| formula | space group | system | method | remark | W 4f binding energy shift with respect to the pristine bulk [eV] |
|---|---|---|---|---|---|
| 2H-WS2 | P63/mmc, No. 194 | N–N defect pair (NS–NS), 2H polytype, at the measured lattice, charge 0, atom: W with 2 N at 2.01 Å and 4 S at 2.42 to 2.45 Å, 2.0 Å from the defect | HSE06 ΔSCF on r²SCAN geometries | such values missed their lab check, which had only other elements | 0.19 |